Within LDA, the (010) face of ordered Ta0.5Nb0.5P (space group #44) (5.0 Å thick film) (remark: doubtful: it includes the strain energy of another functional's geometry) is found to have a surface energy γ of 3.2 J m⁻².